Si vacancy with 3 added H atoms near the HfSiO4/Si(001) interface, top interface HfSiO4/Si(001), no. 1, 3.1 Å on the Si side / HSE (remark: one site in one model; shallow levels aren't counted) / q(EF = E_VBM), Si: 1 e / stable charge state with the Fermi level at the conduction band minimum of Si: -1 e